Calculated properties

Calculations on the (110) surface of niobium germanide Nb5Ge in Cmmm, #65 with DFT-r2SCAN yield a surface formation energy of 2.19 J m⁻².